DFT results

compound	system	functional	remark	result
Hf0.5Zr0.5O2 in the tetragonal P42/nmc structure with Lu replacing 6.25% of the cations, charge-balanced by vacancies on 1.56% of the O sites	in-plane lattice fixed to the polar phase's (001) plane at 0% biaxial strain, most stable orientation of this phase, one Hf15Zr15Lu2O63 special quasirandom structure	r2SCAN+rVV10	the tetragonal cell is distorted, and is tetragonal only on average	volume per cation 33.75 Å3; half the trace of the in-plane stress tensor (tensile positive) 1.2 GPa
Ca-doped polar orthorhombic ZrO2 (Pca2₁) with Ca on 3.12% of cation sites and charge-compensating vacancies on 1.56% of O sites	ε = 0% (biaxial), (001) film, Zr31CaO63 SQS supercell, uniform P reversal, oxygen moving across the cation planes via a Pbcm structure	r2SCAN+rVV10	-	volume per cation site (TS) 33.29 Å3; calculated band-gap energy (at the transition state) 3.7 eV
wurtzite-type Ga0.75Sc0.25N with lanthanum substituted on 12.5% of the cation sites	cell relaxed to zero stress, single Ga30Sc12La6N48 SQS, all units switched together via the layered hexagonal phase	r2SCAN+rVV10	-	volume per cation site (TS) 25.53 Å3; c/a ratio at the transition state 1.345; calculated band-gap energy (at the transition state) 1.6 eV
layered hexagonal (held flat) GaN with Yb on 4.17% of the cation sites	stress-free, one quasi-random Ga46Yb2N48 cell	r2SCAN+rVV10	-	volume per cation 22.54 Å3; lattice parameter ratio c/a 1.411
La-doped zinc-blende Al0.75Sc0.25N (4.17% of cations replaced)	zero stress, one Al34Sc12La2N48 special quasirandom structure (SQS)	r2SCAN+rVV10	-	volume per cation 23.36 Å3
wurtzite-type Al0.75Sc0.25N with yttrium substituted on 16.7% of the cation sites	Al28Sc12Y8N48 SQS (one configuration), (0001) film strained biaxially by +1%, homogeneous +P to -P or reverse switching through the layered hexagonal structure	r2SCAN+rVV10	-	volume per cation site (TS) 22.84 Å3; c/a ratio at the transition state 1.360; calculated band-gap energy (at the transition state) 1.7 eV
polar orthorhombic (Pca21) ZrO2 with Sr on 3.12% of the cation sites and compensating vacancies on 1.56% of the O sites	(111) film at +3% biaxial strain, one quasi-random Zr31SrO63 cell, lowest unconstrained path found for polarization reversal in 32 formula units	r2SCAN+rVV10	-	volume per cation site (TS) 35.03 Å3; calculated band-gap energy (at the transition state) 4.1 eV
polar orthorhombic (Pca21) Hf0.5Zr0.5O2 with La on 12.5% of the cation sites, Ti on 6.25% of the cation sites and compensating vacancies on 3.12% of the O sites	stress-free, one quasi-random Hf13Zr13La4Ti2O62 cell, lowest unconstrained path found for polarization reversal in 32 formula units	r2SCAN+rVV10	-	volume per cation site (TS) 34.56 Å3; calculated band-gap energy (at the transition state) 3.2 eV
Ga-doped polar orthorhombic Hf0.5Zr0.5O2 (Pca2₁) with Ga on 6.25% of cation sites and charge-compensating vacancies on 1.56% of O sites	ε = +1% (biaxial), (111) film, Hf15Zr15Ga2O63 SQS supercell, uniform P reversal, oxygen moving across the cation planes via a Pbcm structure	r2SCAN+rVV10	-	volume per cation site (TS) 33.12 Å3; calculated band-gap energy (at the transition state) 3.8 eV
tetragonal (P42/nmc) Hf0.5Zr0.5O2 with Sm on 18.8% of the cation sites and compensating vacancies on 4.69% of the O sites	stress-free, one quasi-random Hf13Zr13Sm6O61 cell	r2SCAN+rVV10	the tetragonal cell is distorted, and is tetragonal only on average; nearer to cubic than to tetragonal	volume per cation 34.33 Å3
wurtzite-type AlN with iron substituted on 4.17% of the cation sites	zero stress, one Al46Fe2N48 special quasirandom structure (SQS)	r2SCAN+rVV10	-	volume per cation 20.85 Å3; lattice parameter ratio c/a 1.602; mean wurtzite internal parameter u 0.3816; total magnetization of the cell, spin only, initialized ferromagnetically 10 Bohr magnetons
wurtzite AlN co-doped with Sr (8.33% of cation sites) and Ge (8.33% of cation sites)	zero stress, one Al40Sr4Ge4N48 special quasirandom structure (SQS)	r2SCAN+rVV10	-	volume per cation 22.20 Å3; lattice parameter ratio c/a 1.608; mean wurtzite internal parameter u 0.3812
Co-doped polar orthorhombic ZrO2 (Pca2₁) with Co on 6.25% of cation sites and charge-compensating vacancies on 3.12% of O sites	zero external stress, single Zr30Co2O62 SQS cell, concerted ferroelectric switching by O migration across the cation layers via Pbcm	r2SCAN+rVV10	-	volume per cation site (TS) 33.20 Å3; calculated band-gap energy (at the transition state) 1.9 eV
layered hexagonal (held flat) Ga0.75Sc0.25N with O on 6.25% of the anion sites and compensating vacancies on 2.08% of the cation sites	stress-free, one quasi-random Ga35Sc12N45O3 cell	r2SCAN+rVV10	-	volume per cation 23.01 Å3; lattice parameter ratio c/a 1.334
Er-doped m-Hf0.5Zr0.5O2 (P21/c), 6.25 cat% Er, with 1.56% compensating O vacancies	in-plane lattice fixed to the polar phase's (111) plane at 0% biaxial strain, most stable orientation of this phase, one Hf15Zr15Er2O63 special quasirandom structure	r2SCAN+rVV10	the monoclinic phase is strongly distorted	volume per cation 35.37 Å3; half the trace of the in-plane stress tensor (tensile positive) 3.6 GPa
zinc blende AlN with Cr on 8.33% of the cation sites	stress-free, one quasi-random Al44Cr4N48 cell	r2SCAN+rVV10	-	volume per cation 20.98 Å3; total magnetization of the cell, spin only, initialized ferromagnetically 12 Bohr magnetons
polar o-phase of HfO2 (Pca2₁)	(011) film, biaxial strain ε = +1%, uniform switching, oxygen passing through the cation planes via the Pbcm structure	r2SCAN+rVV10	-	volume per cation site (TS) 32.54 Å3; calculated band-gap energy (at the transition state) 4.9 eV
t-phase (P42/nmc) HfO2 with Sc dopants on 6.25% of cation sites and both compensating (1.56%) and uncompensated (3.12%) vacancies on the O sublattice	zero stress, one Hf30Sc2O61 special quasirandom structure (SQS)	r2SCAN+rVV10	the tetragonal cell is distorted, and is tetragonal only on average	volume per cation 32.87 Å3
wurtzite AlN co-doped with Zn (25% of cation sites) and V (12.5% of cation sites)	cell relaxed to zero stress, single Al30Zn12V6N48 SQS, all units switched together via the layered hexagonal phase	r2SCAN+rVV10	-	volume per cation site (TS) 20.45 Å3; c/a ratio at the transition state 1.301; calculated band-gap energy (at the transition state) 0.2 eV
HfO2 (polar orthorhombic, No. 29) doped with Gd and Ta on 12.5% and 12.5% of the cation sites respectively	zero stress, one Hf24Gd4Ta4O64 special quasirandom structure (SQS)	r2SCAN+rVV10	-	volume per cation 33.73 Å3; mean polar shift of the anions from ideal fluorite positions 0.286 Å
P42/nmc-phase ZrO2 (tetragonal)	+2% biaxial strain relative to the polar phase's (111) plane, lowest-energy orientation for this phase	r2SCAN+rVV10	-	volume per cation 34.27 Å3; half the trace of the in-plane stress tensor (tensile positive) 4.3 GPa
wurtzite GaN co-doped with Ca (16.7% of cation sites) and Ti (16.7% of cation sites)	zero stress, one Ga32Ca8Ti8N48 special quasirandom structure (SQS)	r2SCAN+rVV10	-	volume per cation 24.72 Å3; lattice parameter ratio c/a 1.589; mean wurtzite internal parameter u 0.3835
ZrO2 (polar orthorhombic, No. 29) doped with Gd and Ta on 3.12% and 3.12% of the cation sites respectively	cell relaxed to zero stress, single Zr30GdTaO64 SQS, all units switched together via the tetragonal structure	r2SCAN+rVV10	4f levels left out	volume per cation site (TS) 34.12 Å3; calculated band-gap energy (at the transition state) 4.4 eV
orthorhombic Pca2_1 HfO2 with Y and Si on 12.5% and 6.25% of the cation sites and compensating V_O on 3.12% of the O sites	zero external stress, single Hf26Y4Si2O62 SQS cell, concerted ferroelectric switching by O migration across the cation layers via Pbcm	r2SCAN+rVV10	the polar phase is strongly distorted	volume per cation site (TS) 33.26 Å3; calculated band-gap energy (at the transition state) 4.1 eV
nonpolar orthorhombic Pbcn polymorph of Hf0.5Zr0.5O2 at cation fractions of 3.12% Al and 3.12% Ta	zero stress, one Hf15Zr15AlTaO64 special quasirandom structure (SQS)	r2SCAN+rVV10	-	volume per cation 36.15 Å3
ZrO2:Ti (Pca2₁, Ti on 9.38% of cation sites)	zero external stress, single Zr29Ti3O64 SQS cell, concerted ferroelectric switching by O migration across the cation layers via Pbcm	r2SCAN+rVV10	-	volume per cation site (TS) 32.65 Å3; calculated band-gap energy (at the transition state) 3.5 eV
wurtzite GaN with Lu on 33.3% of the cation sites	(0001) film at +1% biaxial strain, one quasi-random Ga32Lu16N48 cell	r2SCAN+rVV10	-	volume per cation 25.92 Å3; lattice parameter ratio c/a 1.535; mean wurtzite internal parameter u 0.3924; half the trace of the in-plane stress tensor (tensile positive) 2.6 GPa
tetragonal P42/nmc Hf0.5Zr0.5O2 with Ga substituting 3.12% of the cation sites and F substituting 1.56% of the anion sites	zero stress, one Zr16Hf15GaO63F special quasirandom structure (SQS)	r2SCAN+rVV10	-	volume per cation 33.32 Å3
Mg-doped polar orthorhombic Hf0.5Zr0.5O2 (Pca2₁) with Mg on 3.12% of cation sites and charge-compensating vacancies on 1.56% of O sites	ε = -1% (biaxial), (001) film, Zr16Hf15MgO63 SQS supercell, uniform P reversal, oxygen moving across the cation planes via a Pbcm structure	r2SCAN+rVV10	-	volume per cation site (TS) 32.58 Å3; calculated band-gap energy (at the transition state) 3.9 eV
polar orthorhombic (Pca21) ZrO2 with Gd on 6.25% of the cation sites and compensating vacancies on 1.56% of the O sites	clamped to the polar phase's (001) plane at 0% biaxial strain, in its own lowest orientation, one quasi-random Zr30Gd2O63 cell	r2SCAN+rVV10	-	volume per cation 34.40 Å3; half the trace of the in-plane stress tensor (tensile positive) 0.0 GPa
Be-substituted wurtzite Al0.67Sc0.33N, 18.8% on cation sites, with 6.25% of N sites vacant to compensate	zero stress, one Al23Sc16Be9N45 special quasirandom structure (SQS)	r2SCAN+rVV10	-	volume per cation 22.44 Å3; lattice parameter ratio c/a 1.441; mean wurtzite internal parameter u 0.4214
polar orthorhombic (Pca21) HfO2 with La on 6.25% of the cation sites and compensating vacancies on 1.56% of the O sites, with the dopants filling adjacent cation planes in turn, normal to the polar phase's c axis	stress-free, Hf30La2O63 cell, uniform polarization reversal with oxygen crossing the cation planes, through Pbcm	r2SCAN+rVV10	-	volume per cation site (TS) 33.09 Å3; calculated band-gap energy (at the transition state) 3.7 eV